Calculated properties

We ran DFT (r2SCAN) on SrZn4Ge3 (P4/mmm) and found that its lattice constant a is 4.416 Å and its lattice constant c is 7.894 Å.
When Gd substituting for Ti in ramsdellite TiO2 (Pnma) (1 in 8) is calculated with DFT (PBEsol), the lattice constant a is 9.787 Å, the lattice constant b is 3.021 Å, the lattice constant c is 4.796 Å, the mean distance from the doped site to its 6 nearest neighbours is 2.219 Å and the change in volume per atom is 4.622 %.
When Pb substituting for Sn in Ba4CaAl5Sn (P-6m2) (1 in 4) is calculated with DFT (r2SCAN), the lattice constant a is 5.959 Å, the lattice constant c is 11.02 Å, the mean distance from the doped site to its 5 nearest neighbours is 3.518 Å and the change in volume per atom is 0.168 %.
We ran DFT (r2SCAN) on BaCuS2 (P4/mmm) and found that its lattice constant a is 4.719 Å, its lattice constant c is 4.353 Å, its density is 4.540 g/cm³, its mean distance to the nearest neighbour is 2.572 Å and its mean distance from S to its 2 nearest neighbours is 2.359 Å.
When tetragonal NiFe (P4/nmm, no. 129) is calculated with DFT (PBEsol), the lattice constant a is 2.453 Å, the lattice constant c is 7.193 Å, the density is 8.792 g/cm³, the mean distance to the nearest neighbour is 2.453 Å and the shortest distance between two atoms is 2.453 Å. As measured, NiFe (tetrataenite, P4/mmm) has a density of 8.28 g/cm³.
We ran DFT (r2SCAN) on Ir substituting for Mo (site 2 of 2) in α-NiMoO4 (C2/m) (1 in 4) and found that its lattice constant a is 9.540 Å, its lattice constant b is 8.647 Å, its lattice constant c is 7.694 Å, its mean distance from the doped site to its 4 nearest neighbours is 1.886 Å and its change in volume per atom is -0.633 %.
When vanadium on the aluminum site in tetragonal Pt3Al (P4/mbm, no. 127) (1/8 substitution) is calculated with DFT (PBEsol), the lattice constant a is 5.471 Å, the lattice constant c is 7.765 Å, the mean distance from the doped site to its 10 nearest neighbours is 2.693 Å and the change in volume per atom is -0.209 %.
When monoclinic TiIr2 (C2/m, no. 12) is calculated with DFT (r2SCAN), the lattice constant a is 8.593 Å, the lattice constant b is 3.893 Å and the lattice constant c is 5.411 Å.
We ran DFT (r2SCAN) on Pt4Cu5Ge (P-1) and found that its lattice constant a is 4.452 Å, its lattice constant b is 5.294 Å and its lattice constant c is 6.122 Å.
When monoclinic Mg3Cd3Hg9P2Te13 (Cm, no. 8) (two dopants in close proximity) is calculated with DFT (r2SCAN), the lattice constant a is 7.907 Å, the lattice constant b is 13.72 Å, the lattice constant c is 18.64 Å and the shortest distance between the two P atoms is 4.263 Å.
We ran DFT (PBEsol) on tetragonal Y5Zn (P4/mmm, no. 123) and found that its lattice constant a is 3.518 Å, its lattice constant c is 13.50 Å, its density is 5.069 g/cm³, its mean distance to the nearest neighbour is 3.268 Å and its shortest distance between two atoms is 3.032 Å.
When silicon on the arsenic site (Si_As) (next to 6 Hf) in hexagonal HfTiAsP (P-6m2, no. 187) (Si doping level: 25%) is calculated with DFT (r2SCAN), the lattice constant a is 3.633 Å, the lattice constant c is 12.23 Å, the mean distance from the doped site to its 6 nearest neighbours is 2.705 Å and the change in volume per atom is 0.010 %.
We ran DFT (r2SCAN) on magnesium on the titanium site (Mg_Ti) in alpha-Ti2O3 (1/16 substitution) and found that its lattice constant a is 5.083 Å, its lattice constant c is 13.79 Å, its mean distance from the doped site to its 6 nearest neighbours is 2.075 Å and its change in volume per atom is -0.297 %.
We ran DFT (r2SCAN) on indium on the magnesium site (In_Mg) (10-fold site) in orthorhombic SrMg5Zn2 (Immm, no. 71) (1/15 substitution) and found that its lattice constant a is 4.224 Å, its lattice constant b is 8.320 Å, its lattice constant c is 10.78 Å, its mean distance from the doped site to its 10 nearest neighbours is 3.047 Å and its change in volume per atom is -0.456 %.
We ran DFT (r2SCAN) on monoclinic ordered GaAs0.5Sb0.5 (Cm, no. 8) and found that its lattice constant a is 7.234 Å, its lattice constant b is 4.179 Å and its lattice constant c is 27.42 Å.
We ran DFT (r2SCAN) on silicon on the molybdenum site (Si_Mo) in monoclinic BaMoO4 (C2/c, no. 15) (1/4 substitution) and found that its lattice constant a is 7.893 Å, its lattice constant b is 12.77 Å, its lattice constant c is 5.595 Å, its mean distance from the doped site to its 4 nearest neighbours is 1.628 Å and its change in volume per atom is -1.294 %.